Compound & Symmetry & Functional & Hole mass (harmonic mean over directions) [m_e] \\
\hline
CaLiRbTe$_2$ & I$\bar{4}$m2 & optPBE-vdW & 1.105 \\
Li2Ta2SeS3 & P3m1 & TASK & 0.548 \\